Formula; Symmetry; Case; Functional; Remark; Result
elementary step HCOOH* + F* → HCOO* + HF* on Ir(100); -; -; RPBE//rev-vdW-DF2; a lower minimum lies just before the saddle; Ea relative to separately adsorbed reactants 0.30 eV
the gas-phase oxidative addition MoI4 + N2H4 → Mo(NH2)2I4; -; -; transition-state theory with Eckart tunneling on ωB97M-V//ωB97X-D3(BJ); "this method missed its lab check on rates; a lower saddle may exist; needs a change of spin, so may be far slower; may be far slower at low pressure; a path in another spin may be far faster"; "log10 reaction probability per collision (100 °C, triplet channel, high-pressure limit) -16.4; log10 reaction probability per collision (200 °C, triplet channel, high-pressure limit) -14.0; log10 reaction probability per collision (300 °C, triplet channel, high-pressure limit) -12.4; log10 reaction probability per collision (400 °C, triplet channel, high-pressure limit) -11.2"
the aqueous cleavage of the Si-N bond of Si(NH2)3-N(SiH3)2 (a cluster model of silicon nitride) by water (helped by H3PO4); -; 3 further explicit waters, etchant at 1 mol/L, associative path; ωB97M-V/SMD//B3LYP-D4; this method missed its lab check; "electronic energy of the sixth intermediate relative to the separated reactants (adduct) -146.8 kJ/mol; electronic energy of the seventh transition state relative to the separated reactants (Si-N breaks) -111.2 kJ/mol"
gas-phase protolysis MoH2(EtCp)2 + HCl → MoH(EtCp)2Cl + H2; -; -; PW6B95-D3(BJ)//ωB97X-D3(BJ); the same calculation in ωB97M-V missed its lab check on transition metals' reaction enthalpies; reaction enthalpy ΔHr (298 K) -61.5 kJ mol⁻¹
gas-phase dissociation Cu(nacnac)(C2H4)⁺ → Cu(C2H4)⁺ + nacnac; -; nacnac: N,N'-dimethyl-2,4-pentanediiminato; ωB97M-V//ωB97X-D3(BJ); not checked against measurements; ΔE_diss(0 K) 3.95 eV
4H-silicon carbide; #186; magnesium–silicon defect pair (MgSi–SiC), 4H polytype, charge -1, spin 1/2, on the quasi-cubic site of C and the quasi-cubic site of Si, about C3v symmetry, nucleus: C with 4 Si at 1.88 to 1.89 Å, 4.26 Å from the atom with the most spin, mean of 3 alike; hybrid DFT (HSE06); -; "carbon-13 contact hyperfine coupling 3.32 MHz; ¹³C anisotropic hyperfine parameter b (A∥ = a + 2b) -0.15 MHz; net spin within the atom's Voronoi cell 0.001 electrons"
polar orthorhombic (Pca21) HfO2 with La on 12.5% of the cation sites and Mo on 6.25% of the cation sites; -; stress-free, one quasi-random Hf26La4Mo2O64 cell; DFT (LDA); -; "mean strain-clamped static permittivity, electronic plus ionic 25.7; κ along the long axis a (static, fixed strain) 21.1; static dielectric constant along b at fixed strain 29.1; clamped static relative permittivity along the polar axis c 26.8"
outward diffusion of O at the Mo/Si-terminated tetragonal MoSi2(110) surface; -; 1.9 O atoms/nm², from its most stable site 2.15 to 4.3 Å deep to that up to 2.15 Å deep; RPBE + harmonic transition-state theory on rescaled rev-vdW-DF2 geometries and vibrations; not checked against measurements; "log₁₀[k(200 °C)/s⁻¹] 5.0; log₁₀[k(300 °C)/s⁻¹] 6.5; log₁₀[k(400 °C)/s⁻¹] 7.5"